Compound, Space group, Functional, "E_g (r2SCAN, no SOC) [eV]"
Al1 Ca6 N5, P6_3/mcm, r²SCAN, 0.93